Calculated properties

Compound; Space group; Method; Remark; ΔEf [eV atom⁻¹]
Al4Nb2Sc; No. 139; PBEsol; -; -0.39
Zn2RuGe; No. 194; HSE06; -; -0.19
V2NbTa3C6; No. 99; r²SCAN+SOC; -; -0.64
PbSnNi2O6; No. 146; r²SCAN+rVV10; -; -1.34
AlAuHf; No. 216; r²SCAN; -; -0.60
Y3Sc2Ga2N7; R-3m; PET-MAD-S 1.6 (machine-learned potential); -; -1.46
Fe3Rh; Pm-3m; PET-OMat-S (machine-learned potential); not the ground state; 0.05
GaInNSb; No. 6; TM; doubtful: it includes the strain energy of another functional's geometry; 0.05
PtTa5; No. 65; HSE06; -; -0.28
HfTiZrN3; No. 44; TM; -; -1.84
AuBa2As; No. 166; MS2; doubtful: it includes the strain energy of another functional's geometry; -0.86
RuAs4; No. 2; mBEEF; doubtful: it includes the strain energy of another functional's geometry; -0.29